DFT results

## cubic Y2O3 (Ia-3), Si on Y's site next to a vacancy of Y, charge -1, spin 1/2, on the Y site with 6 O at a mean 2.28 Å and the Y site with 6 O at a mean 2.28 Å, about C1 symmetry
r²SCAN on HSE06 geometries results
remark: this charge is never the stable one
summed spin population Σρ(O): 1.03 electrons
summed spin population Σρ(Si): 0.00 electrons
summed spin population Σρ(Y): -0.02 electrons